Simulation summary

compound & space group & case & functional & remark & result \\
\hline
3C-carborundum & - & substitutional Cl impurity at the C site (ClC), 3C polytype, charge +2, spin 1/2, about Td symmetry, nucleus: C with 4 Si at 1.87 to 1.89 Å, 3.57 Å from the atom with the most spin, mean of 6 alike & PBEsol on HSE06 geometries & the cell is far too small for this state & ¹³C isotropic hyperfine parameter a_iso 18.3 MHz; axial component b of the carbon-13 hyperfine tensor (A∥ = a + 2b) -0.03 MHz; spin density integrated over the atom's Voronoi cell 0.003 electrons \\
carbon (C) & Fd-3m & substitutional Mg dopant (MgC), charge -1, spin 1/2, about C3v symmetry, nucleus: C with 3 C at 1.48 to 1.49 Å and 1 Mg at 1.88 Å, with the most spin & hybrid DFT (HSE06) & - & ¹³C isotropic hyperfine parameter a_iso 79.6 MHz; axial component b of the carbon-13 hyperfine tensor (A∥ = a + 2b) 64.4 MHz; spin density integrated over the atom's Voronoi cell 0.520 electrons; atomic s spin population ρs (PAW sphere) 0.023 electrons; p-projected spin magnetization within the atom's PAW sphere 0.348 electrons \\